Task: estimate the DFT (r2SCAN) result for Rh (fcc) sigma-3 (112)[1$\bar{1}$0] symmetric tilt grain boundary containing Cu (A = 0.71 nm² per solute) (remark: this method missed its lab check).
Answer: segregation energy from a substitutional site in bulk Rh (negative if bound) (most stable site) -0.15 eV

Q: What does optB88-vdW//rev-vdW-DF2 give for an adlayer of NH on Ru(0001) (1.02 nm² cell)?
A: The mean formation energy per adsorbate (13.8 per nm², against NH3(g) and H2(g)) is -0.08 eV and the mean formation energy per adsorbate (15.7 per nm², against NH3(g) and H2(g)) is 0.12 eV.